Simulation summary

## AgPt4Ca [No. 216], neutral antisite Ag on the Pt sublattice, 24-atom cell, μi = μi(pure element)
GGA-PBEsol results
defect formation energy: 0.73 eV

## Zn2Pd5Mg [No. 139], neutral Pd monovacancy (13-fold site), 32-atom cell, μi = μi(pure element)
GGA-PBEsol results
defect formation energy: 1.60 eV